Simulation summary

Crystal, Case, Method, Remark, Greatest recoil energy of any of the slab's H atoms [eV]
rearranged NH2/NH-functionalized a-Si3N4 surface, "one impact of a neutral 25 eV O atom, incident along the normal, on a line that passes 1.12 Å from N 4.2 Å below the top and 0.41 Å from Si 5.2 Å below the top, slab at 0 K", r2SCAN molecular dynamics, "one trajectory, not a mean; a learned potential made the glass", 1.17